DFT results

Compound & Method & Remark & p-type SBH [eV] \\
\hline
Re3Sc on amorphous ZrO2 & r2SCAN with HSE06 band edges & a learned potential made the glass; doubtful & 4.129 \\